DFT results

AgGaGeSe4 (I-4) / r²SCAN / formation enthalpy: -0.45 eV/atom
LaSbS3 (Pnma) / r²SCAN / formation enthalpy: -1.38 eV/atom
Te2I (P4/mmm) / r2SCAN+rVV10 / formation enthalpy: 0.08 eV/atom
RbMnAs (P4/nmm) / r2SCAN+rVV10 / formation enthalpy: -0.66 eV/atom
LiMoO3 (R3c) / r²SCAN / formation enthalpy: -2.19 eV/atom
cesium lithium molybdate (Cm) / r2SCAN+rVV10 / formation enthalpy: -2.34 eV/atom
NaCa4Al3O9 (R-3) / r²SCAN / formation enthalpy: -3.05 eV/atom [lab value: Na2Ca8Al6O18 (phase not stated): formation enthalpy = -2577.4 kcal/mol (298 K)]
MgMn2Bi2 (P-3m1) / r2SCAN+rVV10 / formation enthalpy: -0.03 eV/atom
GaGeTe (P-3m1) / r2SCAN+rVV10 / formation enthalpy: -0.28 eV/atom
LaPdBi (P6_3mc) / r²SCAN / formation enthalpy: -1.05 eV/atom
Zn2In2N3F (Pmc21) / r2SCAN+rVV10 / formation enthalpy: -0.57 eV/atom
YAlSi (Cmcm) / PBE / formation enthalpy: -0.64 eV/atom
BaCu2O2 (Fmmm) / HSE06 / formation enthalpy: -1.26 eV/atom
α-manganese tetrafluoride / r2SCAN+U / formation enthalpy: -2.43 eV/atom [lab value: MnF4 (phase not stated): formation enthalpy = -1108 kJ/mol (298 K)]
LiMg2In2 (R-3m) / r2SCAN+rVV10 / formation enthalpy: -0.14 eV/atom
Sc2Zr4TiIr3 (P4/mbm) / r²SCAN / formation enthalpy: -0.67 eV/atom
B3 lithium chloride / r2SCAN+rVV10 / formation enthalpy: -2.10 eV/atom [lab value: LiCl (cubic, Fm-3m): formation enthalpy = -408.8 kJ/mol (298 K)]
Co3Cu2Be2Al2 (I4/mmm) / r²SCAN / formation enthalpy: -0.30 eV/atom
lithium tetrasilicate (P4_2) / r2SCAN+rVV10 / formation enthalpy: -2.89 eV/atom
Hf2Zr2Nb3H (I-4m2) / r²SCAN / formation enthalpy: -0.04 eV/atom
ZnBe(CN2)2 (C222) / r²SCAN / formation enthalpy: -0.35 eV/atom
CaWN3 (P1) / r²SCAN / formation enthalpy: -0.81 eV/atom
Mg2Co5SiB2 (P4/mbm) / r²SCAN / formation enthalpy: -0.28 eV/atom
CuIr2Te4 (P2/m) / r²SCAN / formation enthalpy: -0.22 eV/atom